* monoclinic hafnium dioxide [No. 14], copper interstitial defect paired with an aluminum-for-hafnium substitution, charge 0, atom: Cu with 5 O at 1.99 to 2.21 Å, 1 Al at 2.42 Å and 2 Hf at 2.80 to 2.82 Å, part of the defect: r²SCAN ΔSCF (remark: such values missed their lab check, which had only other elements) core-level Cu 2p binding-energy shift (relative to Cu on Hf's site at charge -3) 2.13 eV, initial-state part of the Cu 2p shift (relative to Cu on Hf's site at charge -3) 2.31 eV, final-state (screening) part of the Cu 2p shift (relative to Cu on Hf's site at charge -3) -0.18 eV